Calculated properties

When the recoil ejection of Mo from the surface of initially bare Mo(100), then modified (added N: 5.1 per nm²) (kick along the outward normal to the Mo atom, which has 9 Mo-Mo and 2 Mo-N bonds to the surface and lies 0.44 Å below the highest atom, 0.79 nm² cell at 0 K, one trajectory after a recoil of 7.589 eV) is calculated with r2SCAN molecular dynamics, the force on molybdenum directed back towards the surface at 14.81 fs is 3.28 eV/Å, the force on molybdenum directed back towards the surface at 28.15 fs is 3.01 eV/Å, the force on molybdenum directed back towards the surface at 47.8 fs is 3.03 eV/Å, the force on molybdenum directed back towards the surface at 70.25 fs is 2.13 eV/Å, the force on molybdenum directed back towards the surface at 98.32 fs is 1.19 eV/Å and the force on molybdenum directed back towards the surface at 137.62 fs is 0.72 eV/Å.